DFT results

At the B2GP-PLYP-D3(BJ)//ωB97X-D3(BJ) level, the gas-phase dissociative electron attachment e⁻ + SeMe(NHMe) → SeMe + NHMe⁻ (remark: not checked against measurements) shows a thermodynamic threshold (T = 0 K) of 1.82 eV.
According to CCSD(T)//ωB97X-D3(BJ), the gas-phase dissociative electron attachment e⁻ + Co(OMe)2 → Co(OMe)⁻ + OCH3 (remark: not checked against measurements) has a thermodynamic threshold (T = 0 K) of 2.85 eV.
According to r2SCAN-D4//ωB97X-D3(BJ), the gas-phase dissociative electron attachment e⁻ + Ta(NtBu)(OH) → Ta(NtBu)⁻ + OH (remark: not checked against measurements) has a thermodynamic threshold (T = 0 K) of 4.64 eV.
According to r2SCAN-D4//ωB97X-D3(BJ), the gas-phase ion-pair formation e⁻ + GeH3(NHMe) → GeH3⁻ + NHMe⁺ (rearranged) + e⁻ (remark: not checked against measurements) has a thermodynamic threshold (T = 0 K) of 7.60 eV.
At the r2SCAN-D4//ωB97X-D3(BJ) level, the gas-phase dissociative electron attachment e⁻ + SiH2(NEt2)2 → SiH2(NEt2)⁻ + NEt2 (remark: not checked against measurements) shows a thermodynamic threshold (T = 0 K) of 2.59 eV.
According to r2SCAN-D4//ωB97X-D3(BJ), the gas-phase dissociative ionization e⁻ + SiCl(NHMe) → Si(NHMe) + Cl⁺ + 2 e⁻ (remark: not checked against measurements) has a thermodynamic threshold (T = 0 K) of 17.50 eV.
At the B2GP-PLYP-D3(BJ)//ωB97X-D3(BJ) level, the gas-phase dissociative ionization e⁻ + CoF2(OH) → CoF2 + OH⁺ + 2 e⁻ (remark: not checked against measurements) shows a thermodynamic threshold (T = 0 K) of 14.82 eV.
According to CCSD(T)//ωB97X-D3(BJ), the gas-phase dissociative ionization e⁻ + Rh(CO)(CNMe) → Rh(CNMe) + CO⁺ + 2 e⁻ (CNMe: methyl isocyanide) (remark: not checked against measurements) has a thermodynamic threshold (T = 0 K) of 15.84 eV.
At the B2GP-PLYP-D3(BJ)//ωB97X-D3(BJ) level, the gas-phase dissociative electron attachment e⁻ + InMe3(thf) → InMe2(thf) + CH3⁻ (thf: tetrahydrofuran) (remark: not checked against measurements) shows a thermodynamic threshold (T = 0 K) of 2.83 eV.
At the ωB97M-V//ωB97X-D3(BJ) level, the gas-phase dissociative ionization e⁻ + Si(vinyl)F2 → Si(vinyl)F + F⁺ + 2 e⁻ (remark: not checked against measurements) shows a thermodynamic threshold (T = 0 K) of 22.30 eV.
At the B2GP-PLYP-D3(BJ)//ωB97X-D3(BJ) level, neutral loss of OH on electron ionization of gaseous BCl(OH) (products: BCl⁺ + OH + 2 e⁻) (remark: not checked against measurements) shows a thermodynamic threshold (T = 0 K) of 14.44 eV.
At the r2SCAN-D4//ωB97X-D3(BJ) level, the gas-phase dissociative ionization e⁻ + SiMe2I → SiMe2⁺ + I + 2 e⁻ (remark: not checked against measurements) shows a thermodynamic threshold (T = 0 K) of 10.16 eV.